Computed values

## diamond cubic Si (Fd-3m), neutral Si vacancy, 32-atom cell, from the pure elements
PBE results
defect formation energy: 3.8 eV
measured: Si (Fd-3m): vacancy formation energy 3.95 eV (single crystal, from unified metal diffusion and crystal growth defect data)

## In5PAs3Sb (No. 8), V_In^0 center (site 4 of 5), 30-atom cell, from the pure elements
PBE+D3 results
remark: doubtful: it includes the strain energy of another functional's geometry
defect formation energy: 2.5 eV

## PbSi5C6 (P3m1), neutral C vacancy (site 4 of 6), 36-atom cell, from the pure elements
MACE-MPA-0 (machine-learned potential) results
defect formation energy: 3.0 eV

## γ-TiCu (P4/nmm), neutral Ti vacancy, 32-atom cell, Ti-rich
LDA results
remark: doubtful: it includes the strain energy of another functional's geometry
defect formation energy: 3.4 eV